DFT results

PET-OMAD-S (machine-learned potential) gives Ti₃V (Cmcm) a formation energy per atom of 0.06 eV atom⁻¹.

rMS-RPBEl predicts that Pb₂IrRhN₂ (Pmmm) has a formation energy per atom of 0.64 eV atom⁻¹.

LDA predicts that CaO₃ (Aea2) has a formation energy per atom of -1.79 eV atom⁻¹.

r2SCAN gives FeNi₂Ag (R3̄m) a formation energy per atom of 0.15 eV atom⁻¹.

PBEsol gives CTiV (P3̄m1) (2/2 SL) a formation energy per atom of -0.58 eV atom⁻¹.

r2SCAN gives Al5PAsSb3 (R3m) a formation energy per atom of -0.37 eV atom⁻¹.

LDA gives InGa₂BSb₄ (Pm) (remark: doubtful: it includes the strain energy of another functional's geometry) a formation energy per atom of 0.16 eV atom⁻¹.

MACE-MPA-0+D3(BJ) (machine-learned potential) gives ScGaO₃ (R3̄c) a formation energy per atom of -2.77 eV atom⁻¹.